* CdIn2S2Se2 [C2, no. 5]: r2SCANh computed band gap 2.2 eV; vs observed: CdIn2S2Se2 (phase not stated): band gap 1.95 eV (298 K)
* AlGaN5Sc3 [R3m, no. 160]: GGA-PBEsol elastic Debye temperature 824.7 K
* HgSe3Zn2 [Cc, no. 9]: DD-r2SCANH computed band gap 1.5 eV
* Bi2PdPtSr2 [Pc, no. 7]: GGA-PBEsol density of states within about 0.4 eV of the Fermi level 0.444 states/eV per atom, shear modulus (Hill average) 20.18 GPa, Young's modulus (Hill average) 54.47 GPa, Poisson's ratio (Hill average) 0.350, longitudinal speed of sound in a polycrystal 3.138 km/s, transverse speed of sound in a polycrystal 1.508 km/s